[PBE+D3] 1T-SnSe2 (P-3m1), +1.5% uniaxial strain along [11-20], other dimensions held: calculated band gap = 0.31 eV; vs lab value: SnSe2 (P-3m1): band gap 1.0 eV (n-type)
[GGA-PBE] TiSSe (P-3m1, No. 164), lattice parameters set to MoSSe values: calculated band gap = 0.00 eV